We ran AM05 on In8Au [I4/mmm] (remark: doubtful: it includes the strain energy of another functional's geometry) and found that its E_form is -0.01 eV per atom.
When Ti6Cd2P [P-62m] is calculated with PBEsol, the E_form is -0.32 eV per atom.
When YLaRb2O4 [P2/m] is calculated with r2SCAN, the E_form is -2.93 eV per atom.
We ran rSCAN on Ga3AlPBi3 [Pmm2] (remark: doubtful: it includes the strain energy of another functional's geometry) and found that its E_form is -0.11 eV per atom.